Computed values

Ga4SbAs3 in P3m1 | GGA-PBEsol | calculated gap between filled and empty levels: 0.000 eV
cubic perovskite cesium lead chloride | r²SCAN | lattice constant a: 5.674 Å | density: 4.059 g/cm³ | mean distance to the nearest neighbour: 3.072 Å | mean distance from Cl to its 2 nearest neighbours: 2.837 Å [measured: a = 5.605 Å (perovskite, high-temperature form, above 47 C), density = 4.168 g/cm³ (cubic perovskite, 323 K, X-ray)]
Ge2Si5 in C2/m, neutral vacancy on the Ge sublattice (VGe) (next to 1 Ge and 3 Si), Si-rich limit, 42-atom supercell | GGA-PBEsol | formation energy: 3.1 eV
HfTiO4 (hafnium titanate) in C2/m, (100) facet, 6.0 Å thick film | GGA-PBEsol | mean distance to the nearest neighbour: 1.889 Å | distance between the film's outermost nuclei: 4.306 Å | shortest distance between two atoms: 1.772 Å
MgO in Fm-3m, (110) surface, 9.0 Å film | HSE06 | calculated smallest direct gap: 3.420 eV [measured: bulk MgO (magnesia, Fm-3m): band gap = 7.8 eV]
MgSe2Sr (110) surface in P4/mmm, 5.9 Å thick film | r²SCAN | ionization potential: 4.9 eV
Cd2ZnS2Se in P3m1 | HSE06@PBE | calculated widest gap near the Fermi level: 1.589 eV | calculated gap between filled and empty levels: 1.589 eV
AlCScTe (11-20) surface in R3m, 7.6 Å thick film | GGA-PBEsol | electron affinity: 3.5 eV
rock-salt rubidium chloride (001) surface in Fm-3m, 10.0 Å thick film | GGA-PBE | surface energy: 0.1 J/m²
PdAs2 in I4/mmm, sheet, 5 layers | LDA (VWN) (remark: doubtful) | density of states within about 0.2 eV of the Fermi level: 0.425 states/eV per atom
Pt, (111) film, about 9 Å thick, with Ir for the outermost Pt | GGA-PBEsol | density of states within about 0.2 eV of the Fermi level: 1.962 states/eV per atom
Cd2SeTe in R3m | PBE+D3 (remark: doubtful: it includes the strain energy of another functional's geometry) | formation energy: -0.5 eV per atom
MoRu (110) surface in Pm-3m, 13.2 Å thick film | GGA-PBE (remark: doubtful: the cells may differ in a second way, such as a distortion that only some of them made, so their differences needn't come from the stated change) | mean distance to the nearest neighbour: 2.711 Å | distance between the film's outermost nuclei: 11.92 Å | shortest distance between two atoms: 2.695 Å
2H β-gallium selenide | HSE06@PBE | calculated band gap: 1.6 eV [measured: band gap = 2.04 eV (hexagonal)]
Si2CGe in Pmn21, (100) surface, 8.4 Å film | GGA-PBE | ionization potential: 4.9 eV
PtPdGeSi in Pmn21, (100) surface, 7.2 Å film | LDA (remark: doubtful: it includes the strain energy of another functional's geometry) | surface energy: 1.6 J/m²